HfTiSi3Se in Cmcm, orthorhombic by r²SCAN => net spin moment 0.00 Bohr magnetons per atom
CoScCrO4 in P4122, tetragonal by r²SCAN => net spin moment 0.00 Bohr magnetons per atom